Calculated properties

## KCuNiSe2 (space group #119)
r2SCAN meta-GGA results
maximum local magnetic moment: 1.04 μB
Js: 0.00 T
absolute DOS spin polarization at EF: 0.0 %
E(lowest non-FM order) − E(FM): -25 meV per magnetic atom

## RhIrB (space group #62)
r2SCAN meta-GGA results
maximum local magnetic moment: 0.19 μB
Js: 0.10 T
absolute DOS spin polarization at EF: 2 %
E(lowest non-FM order) − E(FM): 2 meV per magnetic atom

## BaBiRuO5 (space group #15)
r2SCAN meta-GGA results
maximum local magnetic moment: 1.49 μB
Js: 0.00 T
E(lowest non-FM order) − E(FM): -44.1 meV per magnetic atom

## MnMo2O7 (space group R-3)
PBE+U results
remark: the magnetic order is undecided
maximum local magnetic moment: 4.25 μB
Js: 0.00 T
E(lowest non-FM order) − E(FM): 0.0 meV per magnetic atom

## Na2Lu2FeO5 (space group #1)
r2SCAN+U results
maximum local magnetic moment: 3.30 μB
E(lowest non-FM order) − E(FM): -70.6 meV per magnetic atom

## CsThI3 (space group #44)
r2SCAN+rVV10 results
remark: the magnetic order is undecided
maximum local magnetic moment: 0.44 μB
Js: 0.01 T
absolute DOS spin polarization at EF: 28 %
E(lowest non-FM order) − E(FM): -1.3 meV per magnetic atom

## TiV2O4 (space group Imma)
r2SCAN+U results
maximum local magnetic moment: 2.10 μB
Js: 0.45 T
E(lowest non-FM order) − E(FM): -43.4 meV per magnetic atom

## CrMoO4 (space group #30)
r2SCAN meta-GGA results
maximum local magnetic moment: 2.43 μB
Js: 0.74 T
absolute DOS spin polarization at EF: 100 %
E(lowest non-FM order) − E(FM): 13.4 meV per magnetic atom

## CrBe2 (space group #194)
DFT (PBE) results
maximum local magnetic moment: 1.58 μB
Js: 0.00 T
E(lowest non-FM order) − E(FM): -33 meV per magnetic atom

## RbNiBr3 (space group #194)
r2SCAN+rVV10 results
maximum local magnetic moment: 1.53 μB
Js: 0.00 T
E(lowest non-FM order) − E(FM): -14 meV per magnetic atom

## CsOsTeO6 (space group P4122)
r2SCAN+rVV10 results
maximum local magnetic moment: 1.30 μB
Js: 0.27 T

## Lu3AuN (space group #221)
r2SCAN meta-GGA results
maximum local magnetic moment: 0.09 μB
Js: 0.10 T
absolute DOS spin polarization at EF: 70 %
E(lowest non-FM order) − E(FM): 7 meV per magnetic atom

## Fe4Ni5As5 (space group #82)
r2SCAN meta-GGA results
maximum local magnetic moment: 3.27 μB
Js: 0.93 T
absolute DOS spin polarization at EF: 45 %
E(lowest non-FM order) − E(FM): 28 meV per magnetic atom

## LiReMn2H6 (space group #225)
r2SCAN meta-GGA results
maximum local magnetic moment: 4.18 μB
Js: 0.00 T
E(lowest non-FM order) − E(FM): -184 meV per magnetic atom

## KCr2F6 (space group #63)
r2SCAN meta-GGA results
maximum local magnetic moment: 3.04 μB
Js: 0.00 T
E(lowest non-FM order) − E(FM): -11 meV per magnetic atom

## CuFeSe2 (space group #111)
r2SCAN+rVV10 results
maximum local magnetic moment: 3.25 μB
Js: 0.00 T

## K5NiGe2O8 (space group #2)
r2SCAN+U results
remark: the magnetic order is undecided
maximum local magnetic moment: 0.82 μB
Js: 0.04 T
E(lowest non-FM order) − E(FM): 0.0 meV per magnetic atom

## YbLuMgSi2 (space group Cmmm)
r2SCAN meta-GGA results
remark: the magnetic order is undecided
maximum local magnetic moment: 0.33 μB
Js: 0.00 T
absolute DOS spin polarization at EF: 0.0 %
E(lowest non-FM order) − E(FM): -0.7 meV per magnetic atom

## FeAuO2 (space group #166)
r2SCAN meta-GGA results
maximum local magnetic moment: 3.86 μB
Js: 0.00 T
E(lowest non-FM order) − E(FM): -42 meV per magnetic atom

## Ba3MgMn2O6 (space group #5)
r2SCAN meta-GGA results
maximum local magnetic moment: 3.63 μB
Js: 0.00 T
E(lowest non-FM order) − E(FM): -81 meV per magnetic atom

## Ba2Mo5O8N (space group P4/mmm)
r2SCAN meta-GGA results
maximum local magnetic moment: 0.94 μB
Js: 0.00 T
absolute DOS spin polarization at EF: 0.0 %
E(lowest non-FM order) − E(FM): -26.4 meV per magnetic atom

## Mn2Os (space group I4/mmm)
r2SCAN meta-GGA results
maximum local magnetic moment: 3.44 μB
Js: 0.00 T
absolute DOS spin polarization at EF: 0.0 %
E(lowest non-FM order) − E(FM): -267 meV per magnetic atom

## FeCl3 (space group C2/m)
r2SCAN+rVV10 results
maximum local magnetic moment: 3.78 μB
Js: 0.00 T
E(lowest non-FM order) − E(FM): -15 meV per magnetic atom
measured: FeCl3 (R-3): ordered moment = 4.3 μB (for Fe, 4.2 K)

## La2LuTiO6 (space group P21/c)
r2SCAN meta-GGA results
maximum local magnetic moment: 0.62 μB
Js: 0.09 T
E(lowest non-FM order) − E(FM): 1 meV per magnetic atom